* supported Re_3 cluster on bare NiAl(110), energetically best arrangement flat on the substrate: r2SCAN+rVV10 minimum intra-cluster Re-Re bond length 2.34 Å, closest contact with a surface Ni atom 2.38 Å, net Bader charge of the cluster -1.37 e, net spin magnetization of the cluster by Hirshfeld partitioning 2.7 Bohr magnetons, cluster–support adhesion energy, E$_{adh}$ (gas-phase cluster fixed in the adsorbed geometry as reference, positive for binding) 9.54 eV